Calculated properties

* VW2B6 (space group #166), gap: HSE06, wavelength: 248, period: 100, width: 30, height: 150: r2SCAN, with independent particles film n at 248 nm 2.61, 248 nm k value of the film 1.91
* Ba2BiAlTe3Se2 (space group #62), gap: own, wavelength: 248, period: 100, width: 30, height: 150: r2SCAN, with independent particles film n at 248 nm 2.54, 248 nm k value of the film 2.00
* LiCuO2 (space group #14), gap: HSE06, wavelength: 248, period: 100, width: 30, height: 150: r2SCAN with the gap of HSE06, with independent particles film n at 248 nm 1.47, 248 nm k value of the film 2.36
* Pb6ZrO8 (space group #14), gap: HSE06, wavelength: 248, period: 100, width: 30, height: 150: r2SCAN with the gap of HSE06, with independent particles film n at 248 nm 2.78, 248 nm k value of the film 1.59
* chalcopyrite LiGaTe2 (space group #122), gap: HSE06, wavelength: 248, period: 100, width: 30, height: 120: r2SCAN+rVV10 with the gap of HSE06, with independent particles film n at 248 nm 2.80, 248 nm k value of the film 1.63
* Ba2LaGaTeSe4 (space group #46), gap: HSE06, wavelength: 248, period: 100, width: 30, height: 150: r2SCAN with the gap of HSE06, with independent particles film n at 248 nm 2.95, 248 nm k value of the film 1.58
* Zr10Al9C16 (space group #194), gap: HSE06, wavelength: 248, period: 100, width: 30, height: 150: PBEsol, with independent particles film n at 248 nm 2.90, 248 nm k value of the film 1.82
* La6Ni3Pd3P16S (space group #218), gap: HSE06, wavelength: 248, period: 100, width: 30, height: 150: r2SCAN, with independent particles film n at 248 nm 2.35, 248 nm k value of the film 2.20
* Hf4Pd3Se (space group #229), gap: HSE06, wavelength: 248, period: 100, width: 30, height: 150: PBEsol, with independent particles film n at 248 nm 2.35, 248 nm k value of the film 2.61
* LiCdZnInTe4 (space group #82), gap: HSE06, wavelength: 248, period: 100, width: 30, height: 150: r2SCAN with the gap of HSE06, with independent particles film n at 248 nm 2.82, 248 nm k value of the film 1.85
* Ta2Nb2C3S2 (space group #164), gap: HSE06, wavelength: 248, period: 100, width: 30, height: 150: r2SCAN+rVV10, with independent particles film n at 248 nm 2.80, 248 nm k value of the film 1.92
* Ni3N (space group #167), gap: HSE06, wavelength: 248, period: 100, width: 30, height: 150: PBEsol, with independent particles film n at 248 nm 1.57, 248 nm k value of the film 2.24